r2SCAN+D3(BJ) gives Ga6Te2Se3S (P3m1, #156) a harmonic mean of the directional hole effective masses of 0.300 m0, a G_Hill of 19.95 GPa, a VRH Young's modulus of 49.28 GPa, a second-order elastic constant C11 of 97.74 GPa and a second-order elastic constant C12 of 23.80 GPa.
optB88-vdW gives Ag2MgI4 (Cmmm, #65) (remark: doubtful) a harmonic mean of the directional hole effective masses of 0.393 m0.